Task: estimate the ωB97M-V/SMD//B3LYP-D4 result for the first saddle point along the path for aqueous-phase Si–N cleavage by OH⁻ in a Si(NH₂)₃–N(SiH₃)₂ cluster representing silicon nitride (3 further explicit waters, etchant at 1 mol/L, associative path; at this point: Si-O forms).
Answer: Si-N Wiberg bond order (bond to the leaving group) 0.66, intrinsic atomic orbital charge on the central Si 1.70 e, intrinsic atomic orbital charge on the leaving N -1.32 e and Si-O Wiberg bond order (forming bond) 0.16

Q: What does ωB97M-V/SMD//B3LYP-D4 give for TS1 for HF-assisted Si–N hydrolysis of Si(OH)₃-N(SiH₃)₂ (Si3N4 cluster model) in water (3 further explicit waters, etchant at 1 mol/L, associative path; at this point: Si-O forms)?
A: The Si-N Wiberg bond order (bond to the leaving group) is 0.50, the intrinsic atomic orbital charge on the central Si is 1.86 e, the intrinsic atomic orbital charge on the leaving N is -1.09 e and the Si-O Wiberg bond order (forming bond) is 0.16.

Q: What does ωB97M-V/SMD//B3LYP-D4 give for the third intermediate in the aqueous cleavage of the Si-N bond of Si(NH2)2F-NHSiH3 (a cluster model of silicon nitride) by water (helped by acetic acid) (3 further explicit waters, etchant at 1 mol/L, associative path; at this point: adduct)?
A: The Si-N Wiberg bond order (bond to the leaving group) is 0.48, the intrinsic atomic orbital charge on the central Si is 1.83 e, the intrinsic atomic orbital charge on the leaving N is -0.95 e and the Si-O Wiberg bond order (new bond) is 0.78.

Q: What does ωB97M-V/SMD//B3LYP-D4 give for the first intermediate in the aqueous cleavage of the Si-N bond of Si(OH)3-NH2 (a cluster model of silicon nitride) by acid hydrolysis with H3O⁺ (6 further explicit waters, etchant at 1 mol/L, associative path; at this point: adduct)?
A: The Si-N Wiberg bond order (bond to the leaving group) is 0.45, the intrinsic atomic orbital charge on the central Si is 1.87 e and the intrinsic atomic orbital charge on the leaving N is -0.76 e.

Q: What does ωB97M-V/SMD//B3LYP-D4 give for the first transition state in the aqueous cleavage of the Si-N bond of Si(NH2)3-NH2 (a cluster model of silicon nitride) by OH⁻ with N(CH3)4⁺ (3 further explicit waters, etchant at 1 mol/L, its parts already together, associative path; at this point: Si-O forms)?
A: The Si-N Wiberg bond order (bond to the leaving group) is 0.71, the intrinsic atomic orbital charge on the central Si is 1.70 e, the intrinsic atomic orbital charge on the leaving N is -0.99 e and the Si-O Wiberg bond order (forming bond) is 0.18.

Q: What does ωB97M-V/SMD//B3LYP-D4 give for the third transition state in the aqueous cleavage of the Si-N bond of SiF3-NHSiH3 (a cluster model of silicon nitride) by acetic acid (3 further explicit waters, etchant at 1 mol/L, associative path; at this point: H transfer)?
A: The Si-N Wiberg bond order (bond to the leaving group) is 0.62, the intrinsic atomic orbital charge on the central Si is 1.99 e and the intrinsic atomic orbital charge on the leaving N is -1.08 e.

Task: estimate the ωB97M-V/SMD//B3LYP-D4 result for the sixth transition state in the aqueous cleavage of the Si-N bond of Si(NH2)2F-NHSiH3 (a cluster model of silicon nitride) by NH3 (3 further explicit waters, etchant at 1 mol/L, associative path; at this point: Si-N breaks).
Answer: Si-N Wiberg bond order (bond to the leaving group) 0.18, intrinsic atomic orbital charge on the central Si 1.78 e and intrinsic atomic orbital charge on the leaving N -0.97 e

Q: What does ωB97M-V/SMD//B3LYP-D4 give for the second transition state in the aqueous cleavage of the Si-N bond of SiCl(OH)2-NHSiH3 (a cluster model of nitride with leftover Cl) by HF (3 further explicit waters, etchant at 1 mol/L, associative path; at this point: H transfer)?
A: The Si-N Wiberg bond order (bond to the leaving group) is 0.63, the intrinsic atomic orbital charge on the central Si is 1.82 e and the intrinsic atomic orbital charge on the leaving N is -1.08 e.

Task: estimate the ωB97M-V/SMD//B3LYP-D4 result for the first transition state in the aqueous cleavage of the Si-N bond of Si(CH3)(OH)2-NHSiH3 (a cluster model of SiCN) by H3PO4 (3 further explicit waters, etchant at 1 mol/L, associative path; at this point: Si-O forms).
Answer: Si-N Wiberg bond order (bond to the leaving group) 0.49, intrinsic atomic orbital charge on the central Si 1.77 e, intrinsic atomic orbital charge on the leaving N -0.94 e and Si-O Wiberg bond order (forming bond) 0.16

Q: What does ωB97M-V/SMD//B3LYP-D4 give for the first intermediate of the wet-etch step in which aqueous HF breaks the Si-N bond of the silicon nitride cluster Si(NH₂)₃-NHSiH₃ (3 further explicit waters, etchant at 1 mol/L, associative path; at this point: adduct)?
A: The Si-N Wiberg bond order (bond to the leaving group) is 0.74, the intrinsic atomic orbital charge on the central Si is 1.77 e, the intrinsic atomic orbital charge on the leaving N is -1.18 e and the Si-F Wiberg bond order (new bond) is 0.47.

Q: What does ωB97M-V/SMD//B3LYP-D4 give for the transition state in the aqueous cleavage of the Si-N bond of Si(CH2SiH3)(OH)2-NHSiH3 (a cluster model of SiCN) by water (3 further explicit waters, in pure water, direct path with no adduct; at this point: Si-O forms, Si-N breaks and 3 H transfers)?
A: The Si-N Wiberg bond order (bond to the leaving group) is 0.19, the intrinsic atomic orbital charge on the central Si is 1.74 e, the intrinsic atomic orbital charge on the leaving N is -0.97 e and the Si-O Wiberg bond order (forming bond) is 0.41.

Q: What does ωB97M-V/SMD//B3LYP-D4 give for intermediate 2 of the aqueous Si(NHSiH₃)₂(NH₂)-NH₂ + OH⁻ reaction (silicon nitride cluster model, Si–N cleavage) (3 further explicit waters, etchant at 1 mol/L, associative path; at this point: adduct)?
A: The Si-N Wiberg bond order (bond to the leaving group) is 0.30, the intrinsic atomic orbital charge on the central Si is 1.72 e, the intrinsic atomic orbital charge on the leaving N is -0.77 e and the Si-O Wiberg bond order (new bond) is 0.73.

Q: What does ωB97M-V/SMD//B3LYP-D4 give for the first intermediate in the aqueous cleavage of the Si-N bond of Si(NH2)2(OH)-NHSiH3 (a cluster model of silicon nitride) by HO2⁻ (keeping its O-O bond) (3 further explicit waters, etchant at 1 mol/L, associative path; at this point: adduct)?
A: The Si-N Wiberg bond order (bond to the leaving group) is 0.72, the intrinsic atomic orbital charge on the central Si is 1.72 e and the intrinsic atomic orbital charge on the leaving N is -1.18 e.

Task: estimate the ωB97M-V/SMD//B3LYP-D4 result for the intermediate in the aqueous cleavage of the Si-N bond of Si(OH)3-NH2 (a cluster model of silicon nitride) by HF with H3PO4 (3 further explicit waters, etchant at 1 mol/L, its parts already together, associative path; at this point: adduct).
Answer: Si-N Wiberg bond order (bond to the leaving group) 0.42, intrinsic atomic orbital charge on the central Si 1.91 e, intrinsic atomic orbital charge on the leaving N -0.77 e and Si-F Wiberg bond order (new bond) 0.52

Task: estimate the ωB97M-V/SMD//B3LYP-D4 result for the third transition state in the aqueous cleavage of the Si-N bond of Si(NH2)3-NH2 (a cluster model of silicon nitride) by water (helped by HF) (3 further explicit waters, etchant at 1 mol/L, associative path; at this point: 2 H transfers).
Answer: Si-N Wiberg bond order (bond to the leaving group) 0.64, intrinsic atomic orbital charge on the central Si 1.74 e and intrinsic atomic orbital charge on the leaving N -0.93 e

Q: What does ωB97M-V/SMD//B3LYP-D4 give for the third transition state in the aqueous cleavage of the Si-N bond of Si(NH2)2(OH)-NHSiH3 (a cluster model of silicon nitride) by water (helped by ethylenediamine) (3 further explicit waters, etchant at 1 mol/L, associative path; at this point: 2 H transfers)?
A: The Si-N Wiberg bond order (bond to the leaving group) is 0.52, the intrinsic atomic orbital charge on the central Si is 1.76 e and the intrinsic atomic orbital charge on the leaving N is -1.04 e.

Q: What does ωB97M-V/SMD//B3LYP-D4 give for the fifth transition state in the aqueous cleavage of the Si-N bond of Si(NH2)3-NHSi(CH3)3 (a cluster model of SiCN) by H3PO4 (3 further explicit waters, etchant at 1 mol/L, associative path; at this point: H transfer)?
A: The Si-N Wiberg bond order (bond to the leaving group) is 0.83, the intrinsic atomic orbital charge on the central Si is 1.75 e and the intrinsic atomic orbital charge on the leaving N is -1.17 e.

Task: estimate the ωB97M-V/SMD//B3LYP-D4 result for the third intermediate in the aqueous cleavage of the Si-N bond of Si(NH2)3-N(CH3)SiH3 (a cluster model of SiCN) by HF with H3O⁺ (3 further explicit waters, etchant at 1 mol/L, its parts already together, associative path; at this point: adduct).
Answer: Si-N Wiberg bond order (bond to the leaving group) 0.66, intrinsic atomic orbital charge on the central Si 1.77 e and intrinsic atomic orbital charge on the leaving N -1.02 e

Q: What does ωB97M-V/SMD//B3LYP-D4 give for the fifth transition state in the aqueous cleavage of the Si-N bond of Si(NH2)3-N(SiH3)2 (a cluster model of silicon nitride) by HF with H3PO4 (3 further explicit waters, etchant at 1 mol/L, its parts already together, associative path; at this point: Si-N breaks)?
A: The Si-N Wiberg bond order (bond to the leaving group) is 0.10, the intrinsic atomic orbital charge on the central Si is 1.84 e and the intrinsic atomic orbital charge on the leaving N is -1.17 e.

Q: What does ωB97M-V/SMD//B3LYP-D4 give for the third intermediate in the aqueous cleavage of the Si-N bond of Si(NH2)2F-NHSiH3 (a cluster model of silicon nitride) by water (1 further explicit water, in pure water, associative path; at this point: adduct)?
A: The Si-N Wiberg bond order (bond to the leaving group) is 0.38, the intrinsic atomic orbital charge on the central Si is 1.80 e, the intrinsic atomic orbital charge on the leaving N is -0.94 e and the Si-O Wiberg bond order (new bond) is 0.95.

Q: What does ωB97M-V/SMD//B3LYP-D4 give for the first intermediate in the aqueous cleavage of the Si-N bond of Si(OH)3-NHSi(OH)3 (a cluster model of silicon nitride) by water (3 further explicit waters, in pure water, associative path; at this point: adduct)?
A: The Si-N Wiberg bond order (bond to the leaving group) is 0.48, the intrinsic atomic orbital charge on the central Si is 1.86 e and the intrinsic atomic orbital charge on the leaving N is -0.96 e.

Q: What does ωB97M-V/SMD//B3LYP-D4 give for the second intermediate in the aqueous cleavage of the Si-N bond of Si(NH2)3-NHSiH3 (a cluster model of silicon nitride) by H2O2 (keeping its O-O bond) (3 further explicit waters, etchant at 1 mol/L, associative path; at this point: adduct)?
A: The Si-N Wiberg bond order (bond to the leaving group) is 0.41, the intrinsic atomic orbital charge on the central Si is 1.72 e, the intrinsic atomic orbital charge on the leaving N is -0.94 e and the Si-O Wiberg bond order (new bond) is 0.64.

Task: estimate the ωB97M-V/SMD//B3LYP-D4 result for the second transition state for H₃PO₄-assisted hydrolysis of the Si–N bond in the silicon nitride cluster model Si(NHSiH₃)F₂-NHSiH₃ in aqueous solution (3 further explicit waters, etchant at 1 mol/L, associative path; at this point: 2 H transfers).
Answer: Si-N Wiberg bond order (bond to the leaving group) 0.76, intrinsic atomic orbital charge on the central Si 1.88 e and intrinsic atomic orbital charge on the leaving N -1.17 e

Q: What does ωB97M-V/SMD//B3LYP-D4 give for the second transition state in the aqueous cleavage of the Si-N bond of Si(NH2)3-NH2 (a cluster model of silicon nitride) by water (helped by ethylenediamine) (3 further explicit waters, etchant at 1 mol/L, associative path; at this point: H transfer)?
A: The Si-N Wiberg bond order (bond to the leaving group) is 0.52, the intrinsic atomic orbital charge on the central Si is 1.70 e and the intrinsic atomic orbital charge on the leaving N is -0.90 e.

Q: What does ωB97M-V/SMD//B3LYP-D4 give for the intermediate state in Si-N bond cleavage by HF(aq) in SiBN modeled as the cluster Si(OH)₃-NHBH₂ (3 further explicit waters, etchant at 1 mol/L, associative path; at this point: adduct)?
A: The Si-N Wiberg bond order (bond to the leaving group) is 0.66, the intrinsic atomic orbital charge on the central Si is 1.89 e, the intrinsic atomic orbital charge on the leaving N is -0.95 e and the Si-F Wiberg bond order (new bond) is 0.47.

Task: estimate the ωB97M-V/SMD//B3LYP-D4 result for the second transition state for Si-N bond cleavage in the silicon nitride cluster model Si(NH₂)₃-N(SiH₃)₂ by HF in water (3 further explicit waters, etchant at 1 mol/L, associative path; at this point: 2 H transfers).
Answer: Si-N Wiberg bond order (bond to the leaving group) 0.72, intrinsic atomic orbital charge on the central Si 1.77 e and intrinsic atomic orbital charge on the leaving N -1.33 e

Task: estimate the ωB97M-V/SMD//B3LYP-D4 result for the fourth transition state in the aqueous cleavage of the Si-N bond of Si(NHSiH3)2(NH2)-NH2 (a cluster model of silicon nitride) by acid hydrolysis with H3O⁺ (3 further explicit waters, etchant at 1 mol/L, associative path; at this point: Si-N breaks).
Answer: Si-N Wiberg bond order (bond to the leaving group) 0.14, intrinsic atomic orbital charge on the central Si 1.79 e and intrinsic atomic orbital charge on the leaving N -0.82 e

Task: estimate the ωB97M-V/SMD//B3LYP-D4 result for the second transition state in the aqueous cleavage of the Si-N bond of Si(NH2)2(OH)-NHSiH3 (a cluster model of silicon nitride) by HF2⁻ with NH4⁺ (3 further explicit waters, etchant at 1 mol/L, its parts already together, associative path; at this point: H transfer).
Answer: Si-N Wiberg bond order (bond to the leaving group) 0.79, intrinsic atomic orbital charge on the central Si 1.83 e and intrinsic atomic orbital charge on the leaving N -1.18 e

Task: estimate the ωB97M-V/SMD//B3LYP-D4 result for the fourth intermediate in the aqueous cleavage of the Si-N bond of Si(NH2)2(OH)-NHSiH3 (a cluster model of silicon nitride) by two HF (3 further explicit waters, etchant at 1 mol/L, its parts already together, associative path; at this point: adduct).
Answer: Si-N Wiberg bond order (bond to the leaving group) 0.44, intrinsic atomic orbital charge on the central Si 1.85 e and intrinsic atomic orbital charge on the leaving N -0.95 e

Q: What does ωB97M-V/SMD//B3LYP-D4 give for the fourth transition state in the aqueous cleavage of the Si-N bond of SiF3-NHSiH3 (a cluster model of silicon nitride) by HF with HCl (3 further explicit waters, etchant at 1 mol/L, its parts already together, associative path; at this point: Si-N breaks and H transfer)?
A: The Si-N Wiberg bond order (bond to the leaving group) is 0.04, the intrinsic atomic orbital charge on the central Si is 2.06 e and the intrinsic atomic orbital charge on the leaving N is -1.03 e.

Q: What does ωB97M-V/SMD//B3LYP-D4 give for the second transition state for Si-N bond cleavage in the silicon nitride cluster model Si(OH)₃-N(SiH₃)₂ by H₂SO₄ in water (3 further explicit waters, etchant at 1 mol/L, its parts already together, associative path; at this point: Si-N breaks)?
A: The Si-N Wiberg bond order (bond to the leaving group) is 0.18, the intrinsic atomic orbital charge on the central Si is 1.89 e and the intrinsic atomic orbital charge on the leaving N is -1.14 e.

Task: estimate the ωB97M-V/SMD//B3LYP-D4 result for the second transition state in the aqueous cleavage of the Si-N bond of Si(NH2)3-NHSiH3 (a cluster model of silicon nitride) by water (helped by NH4⁺) (3 further explicit waters, etchant at 1 mol/L, associative path; at this point: H transfer).
Answer: Si-N Wiberg bond order (bond to the leaving group) 0.72, intrinsic atomic orbital charge on the central Si 1.72 e and intrinsic atomic orbital charge on the leaving N -1.16 e